Simulation summary

ordered Zr0.75Ti0.25Se2 (Cmmm, no. 65)
functional: GGA-PBEsol
computed band gap: 0.00 eV

KRb5Ag2Br4 (C2/m, no. 12)
functional: GGA-PBEsol
computed band gap: 1.97 eV

Ni5Cu2 (Immm)
functional: BEEF-vdW
computed band gap: 0.00 eV

Ba6MgPbO2 (Fm-3m), +2% biaxial strain in the (001) plane
functional: HSE06 hybrid DFT
computed band gap: 0.00 eV